Ga dangling bond (backed by three N) with Mg in place of the Ga near the interface of Al2O3 on Al0.25Ga0.75N(0001), 0.8 Å into the Al0.25Ga0.75N from interface 1, the Ga face, (0001), of Al0.25Ga0.75N against Al2O3 / hybrid DFT (HSE06) (remark: one site in one model; shallow levels aren't counted) / defect charge q stable over the whole Al₀.₂₅Ga₀.₇₅N bandgap 0.00 e